First-principles data

Task: estimate the transition-state theory with Eckart tunneling on CCSD(T)//ωB97X-D3(BJ) result for the gas-phase abstraction pathway from SiH2I2 + GeH3 to SiH2I + GeH3I (remark: this method's rates of abstraction were about tenfold off measurements; its basis overbinds saddles with such heavy atoms, so the barrier is probably too low).
Answer: log₁₀ of the second-order rate constant (cm³ molecule⁻¹ s⁻¹) in the infinite-pressure limit at 100 °C -16.5, log₁₀ of the second-order rate constant (cm³ molecule⁻¹ s⁻¹) in the infinite-pressure limit at 200 °C -15.7, log₁₀ of the second-order rate constant (cm³ molecule⁻¹ s⁻¹) in the infinite-pressure limit at 300 °C -15.2 and log₁₀ of the second-order rate constant (cm³ molecule⁻¹ s⁻¹) in the infinite-pressure limit at 400 °C -14.8

Task: estimate the r²SCAN on r²SCAN+rVV10 geometries result for Se-substituted 2H-WS2 (P63/mmc, 1% of S replaced, N_Se = 3.7×10²⁰ cm⁻³) (bulk layered compound, periodic impurities in the neutral charge state, lattice vectors from r2SCAN+rVV10 before doping, SOC off) (remark: not checked against measurements).
Answer: zone-folding-corrected conduction-band group velocity relative to the undoped band's, at the Fermi level that one electron per dopant would give 1.01, conduction-band unfolding weight at the nominal Fermi energy for one electron per impurity 100 %, fraction of conduction-band weight on selenium at the level one electron per dopant would fill to 0.4 % and contribution of the replaced host atom to the conduction band before doping, at the Fermi level for one electron per dopant 0.3 %

Q: What does HSE06 on r²SCAN+rVV10 geometries give for monolayer PtS2 on a polar monolayer of α-In2Se3-type Al2Te3 (2×2 on √3×√3 cells, rotated by 30°, the polar layer strained to fit, the polar layer's dipole towards PtS2, which lies on its fourfold side) (remark: not checked against measurements)?
A: The calculated energy band gap is 0.33 eV.

Task: estimate the RPBE on rescaled rev-vdW-DF2 geometries result for S in place of one Mo atom 2.3 Å below the Mo/Si-terminated tetragonal MoSi2(110) surface (S relaxes off the site) (remark: the same calculation in rev-vdW-DF2 missed its lab check on pure metals).
Answer: formation energy of substitutional S on the Mo site relative to H2S(g) − H2(g) and Mo(s) 4.17 eV and segregation energy ΔE_seg referenced to a like site 4.6 Å beneath the surface (negative values favour this site) -1.12 eV

Q: What does r2SCAN give for Pt substituting for Ti in amorphous Ru50Ti50 (mean of the per-site values) (remark: a learned potential made the glass)?
A: The Pt Bader charge is -1.20 e, the VB(Pt) is 20.0 Å³, the μ(Pt) is 0 μ_B and the first-neighbour distance of the Pt atom is 2.48 angstrom.

Q: What does r2SCAN give for the complex formed by Si incorporated on the Ga sublattice and Zn incorporated on the Ga sublattice (Si(Ga)–Zn(Ga)) in 3C-gallium monophosphide (charge 0, Cs symmetry, local vibrational mode: the highest of 3, mainly a stretch of P-Si)?
A: The ²⁸Si→³⁰Si isotope shift of the harmonic frequency for the defect's Si atom is -8.8 cm-1.

Task: estimate the rev-vdW-DF2 result for the band of the symmetric N-H stretch of weakly hydrogen-bonded NH2 bonded to Hf and Si (the lower in wavenumber of 2 such; one mode per cell) at the reacting site after the step N-HfCl2(NH2)* + NH3 → N-HfCl(NH2)2* + HCl (earlier: HfCl4 binds at N-H and loses Cl as HCl, then NH3 replaces the grafted group's Cl with NH2, releasing HCl) on β-Si3N4(0001) with 6.0 NH2 and 6.0 NH per nm² (1.5 nm² cell) (remark: such values missed their lab check in r2SCAN+rVV10; the product may have lower forms).
Answer: harmonic frequency 3274 cm-1

Q: What does rev-vdW-DF2 give for the band of the antisymmetric C-H stretch of CH2 bonded to C and Ir (one mode per cell) at the reacting site after the step Ru(EtCp)2 → C14H17Ru* + H* (Ru(EtCp)2 dissociates at a C-H bond of an ethyl's CH3) on Ir(111), with a quarter layer of O in fcc hollows (2×2) (1.0 nm² surface cell) (remark: the product may have lower forms)?
A: The average bond length for the stretching mode is 1.104 angstrom.

Task: estimate the HSE06 ΔSCF on r²SCAN+rVV10 geometries result for an Ir atom (in a molecule with no bond to the surface; bonded to 6 O) of intact adsorbed Ir(acac)3 on hydroxylated (0001) surface of α-Al2O3 with a bridging OH density of 15.3 nm⁻² (areal coverage of 0.73 per square nanometer) (remark: not checked against measurements; less sure for a transition metal in a compound).
Answer: core-level Ir 4f7/2 binding-energy shift (relative to Ir bonded to 6 O in gaseous Ir(acac)3) -0.44 eV

Task: estimate the LAK on r²SCAN geometries result for an O atom (bonded to 3 In and 1 Ga; 3.99 Å from the defect) at interstitial H (charge -1; as a hydroxyl; nearest metals In at 2.6 Å, In at 2.8 Å, In at 2.8 Å, In at 2.8 Å and Ga at 2.8 Å) in a-In-Ga-O (cation ratio In:Ga = 2:1) (remark: such values missed their lab check; a learned potential made the glass; metals trap two of the electrons, and in HSE06 such forms are almost never as stable as charge +1; includes a lasting rearrangement of the glass).
Answer: C_Q(¹⁷O) 3.40 MHz

Task: estimate the r²SCAN on r²SCAN+rVV10 geometries result for the reaction Ge-O + HBr → Ge-Br + H-O of one molecule with one Ge-O bond in vitreous GeO2 (for one 1.74 Å Ge–O bond selected for low product energy, attacked Ge coordinated by 4 O, leaving O by 2 Ge, Ge–O–Ge angle 136°) (remark: the same calculation in r2SCAN+rVV10 missed its lab check on reaction energies; a learned potential made the glass; the attacked bond doesn't fully break).
Answer: ΔrE relative to the infinitely separated molecule and glass, negative if exoergic -0.82 eV

Q: What does r2SCAN give for a Ga atom (bonded to 4 O; 3.64 Å from the defect) at an O vacancy (charge 0; the missing O was bonded to 2 In, 1 Ga and 1 Zn; nearest metals In at 1.8 Å, Zn at 1.9 Å, In at 2.3 Å, Zn at 3.2 Å and Ga at 3.2 Å) in amorphous oxide with a metal composition of In:Ga:Zn = 1:3:2 (remark: such values missed their lab check; a learned potential made the glass; includes a lasting rearrangement of the glass)?
A: The ⁷¹Ga QCC (C_Q) is -10.9 MHz and the quadrupolar asymmetry parameter ηQ is 0.59.

Q: What does LDA on r²SCAN+rVV10 geometries give for (0001)-oriented wurtzite Zn0.67Mg0.33O between short-circuited nitrogen-terminated HfN(111) electrodes (thickness = 8 cation planes, lower-concentration cation in ordered zigzag chains, misfit strain applied to the rock-salt HfN electrodes, abrupt interfaces and a single domain assumed) (remark: the same calculation in HSE06 missed its lab check; an electrode reconstructed; a band edge is near the Fermi level in r2SCAN+rVV10, so carriers may spill into the film)?
A: The n-type Schottky barrier with polarisation pointing away from the interface is 0.47 eV, the conduction-band offset from the electrode Fermi level (P toward the interface) is -0.12 eV, the p-type Schottky barrier with polarisation pointing away from the interface is 1.21 eV and the Φp (P pointing toward the interface) is 1.80 eV.

Q: What does r2SCAN give for the complex formed by Mg incorporated on the Al sublattice and H at an interstitial site (Mg(Al)–H(i)) in rhombohedral perovskite lanthanum aluminium oxide (charge 0, C1 symmetry, local vibrational mode: the 2nd highest of 4, a bend or wag of H across its bond to O) (remark: may depend on the cell's size and k-points)?
A: The harmonic vibrational frequency is 1294 cm-1 and the harmonic frequency with the defect's H replaced by D is 940 cm-1.

Q: What does PBEsol give for a 3-atom Sb cluster on bare Si(100), with buckled dimers (p(2×2)) (unreacted with the surface) (remark: the same calculation in r2SCAN+rVV10 missed its lab check)?
A: The E(heaped or upright) − E(flat-lying) is 0.47 eV.

Task: estimate the r²SCAN+rVV10//rev-vdW-DF2 result for the reaction HfH(cyclo[CCHCHCHCH])Cp(NH)* → HfH(cyclo[CCHCHCHCH])(NH)* + (Cp)* on Hf/N-terminated HfN(100) (remark: this method puts whole depositions too far uphill).
Answer: reaction energy at infinite separation of the adsorbed species 0.04 eV